1. cubic yttrium sesquioxide in Ia3̄, Zr(Y)-V(O) pair, most favourable atomic arrangement for each defect charge: HSEsol (remark: the supercell may bias an open shell's anisotropy; not checked against measurements) minimum principal component of the elastic dipole tensor for q = 0 (positive = expansive) -5.1 eV, intermediate principal elastic dipole component, charge 0 (sign convention: positive = expansive) -2.8 eV, maximum eigenvalue of the elastic dipole tensor Pij for q = 0 (positive = expansive) -0.9 eV
2. sapphire (aluminum(III) oxide), C(Al)-Zr(Al) pair, most favourable atomic arrangement for each defect charge: DD-r2SCAN (remark: not checked against measurements) minimum principal component of the elastic dipole tensor, charge state +2, Fermi level at the valence band maximum (positive for expansion) 15.2 eV, middle principal elastic dipole moment at charge +2, Fermi level at VBM (sign convention: positive expands the crystal) 15.2 eV, P1 in the +2 charge state for EF = Ev (elastic dipole principal values ordered P1 ≥ P2 ≥ P3, positive for dilatation of the crystal) 37.5 eV
3. gallium monoarsenide, B(Ga)-Ga(As) pair, most favourable atomic arrangement for each defect charge: DD-r2SCAN (remark: the spin is unsure) minimum principal component of the elastic dipole tensor for q = 0 (positive = expansive) -11.3 eV, intermediate principal elastic dipole component, charge 0 (sign convention: positive = expansive) -4.6 eV, maximum eigenvalue of the elastic dipole tensor Pij for q = 0 (positive = expansive) -2.5 eV
4. ordered Hf₀.₅Zr₀.₅O₂ in Pc, Mg(Hf)-Ti(Hf) pair, ordered alloy, ground-state structure in each charge state: HSE (remark: the pair may not be bound; the supercell may bias an open shell's anisotropy; not checked against measurements) minimum principal component of the elastic dipole tensor, charge state -3, Fermi level at the valence band maximum (positive for expansion) -1.8 eV, middle principal elastic dipole moment at charge -3, Fermi level at VBM (sign convention: positive expands the crystal) 7.1 eV, P1 in the -3 charge state for EF = Ev (elastic dipole principal values ordered P1 ≥ P2 ≥ P3, positive for dilatation of the crystal) 7.9 eV
5. aluminium arsenide, Si(Al)-V(As) pair, most favourable atomic arrangement for each defect charge: DD-r2SCAN (remark: not checked against measurements) minimum principal component of the elastic dipole tensor for q = 0 (positive = expansive) -17.0 eV, intermediate principal elastic dipole component, charge 0 (sign convention: positive = expansive) -17.0 eV, maximum eigenvalue of the elastic dipole tensor Pij for q = 0 (positive = expansive) 1.0 eV
6. elemental silicon, N(Si)-S(Si) pair, most favourable atomic arrangement for each defect charge: DD-r2SCAN minimum principal component of the elastic dipole tensor for q = 0 (positive = expansive) -20.5 eV, intermediate principal elastic dipole component, charge 0 (sign convention: positive = expansive) -20.5 eV, maximum eigenvalue of the elastic dipole tensor Pij for q = 0 (positive = expansive) -0.1 eV
7. monoclinic ZrO2 in P21/c, N on O's site next to Si on Zr's site, in its lowest form at each charge: HSE (remark: not checked against measurements) minimum principal component of the elastic dipole tensor, charge state +3, Fermi level at the valence band maximum (positive for expansion) -6.8 eV, middle principal elastic dipole moment at charge +3, Fermi level at VBM (sign convention: positive expands the crystal) 0.1 eV, P1 in the +3 charge state for EF = Ev (elastic dipole principal values ordered P1 ≥ P2 ≥ P3, positive for dilatation of the crystal) 1.8 eV
8. gallium mononitride, Mg(Ga)-Mn(Ga) pair, most favourable atomic arrangement for each defect charge: DD-r2SCAN (remark: not checked against measurements) minimum principal component of the elastic dipole tensor for q = 0 (positive = expansive) -0.6 eV, intermediate principal elastic dipole component, charge 0 (sign convention: positive = expansive) 1.9 eV, maximum eigenvalue of the elastic dipole tensor Pij for q = 0 (positive = expansive) 7.9 eV
9. monoclinic hafnium(IV) oxide in P2₁/c, Ta(Hf)-Hᵢ pair, most favourable atomic arrangement for each defect charge: DD-r2SCAN (remark: the supercell may bias an open shell's anisotropy; not checked against measurements) minimum principal component of the elastic dipole tensor, charge state -1, Fermi level at the valence band maximum (positive for expansion) -3.2 eV, middle principal elastic dipole moment at charge -1, Fermi level at VBM (sign convention: positive expands the crystal) 2.3 eV, P1 in the -1 charge state for EF = Ev (elastic dipole principal values ordered P1 ≥ P2 ≥ P3, positive for dilatation of the crystal) 6.6 eV
10. 4H-carborundum in P6₃mc, F(C)-Ga(Si) pair, most favourable atomic arrangement for each defect charge: HSE (remark: not checked against measurements) minimum principal component of the elastic dipole tensor for q = 0 (positive = expansive) -1.2 eV, intermediate principal elastic dipole component, charge 0 (sign convention: positive = expansive) 10.2 eV, maximum eigenvalue of the elastic dipole tensor Pij for q = 0 (positive = expansive) 26.7 eV
11. zinc-blende ZnS in F-43m, interstitial B, in the lowest form on its migration path: GGA-PBEsol (remark: a rival form or path lies close; not checked against measurements) minimum principal component of the elastic dipole tensor, charge state +3, Fermi level at the valence band maximum (positive for expansion) 18.3 eV, middle principal elastic dipole moment at charge +3, Fermi level at VBM (sign convention: positive expands the crystal) 18.3 eV, P1 in the +3 charge state for EF = Ev (elastic dipole principal values ordered P1 ≥ P2 ≥ P3, positive for dilatation of the crystal) 20.7 eV
12. aluminium nitride, Ca(Al)-V(N) pair, most favourable atomic arrangement for each defect charge: HSE (remark: not checked against measurements) minimum principal component of the elastic dipole tensor, charge state +1, Fermi level at the valence band maximum (positive for expansion) 12.7 eV, middle principal elastic dipole moment at charge +1, Fermi level at VBM (sign convention: positive expands the crystal) 15.0 eV, P1 in the +1 charge state for EF = Ev (elastic dipole principal values ordered P1 ≥ P2 ≥ P3, positive for dilatation of the crystal) 16.6 eV